gas-phase dissociation In(OEt)⁺ → In + OEt⁺ (rearranged) by ωB97M-V//ωB97X-D3(BJ) (remark: not checked against measurements) → dissociation energy at 0 K 1.42 eV